Simulation summary

transition-state theory on HSE06-D3(BJ) on r2SCAN+rVV10 geometries predicts that one Cl atom on a free-standing trigonal-prismatic (1H) MoS₂ monolayer with one upper-plane S atom exchanged for O (remark: not checked against measurements; bonds of the sheet break open; new bonds form within the sheet; the atom probably desorbs more easily than it passes; rough, by a factor of ten or more; no tunnelling) has a base-10 log of the rate constant for penetrating the sheet in s⁻¹, from the site reached on landing from above, at 25 °C of -103.7 and a base-10 log of the rate constant for penetrating the sheet in s⁻¹, from the site reached on landing from above, at 400 °C of -39.7.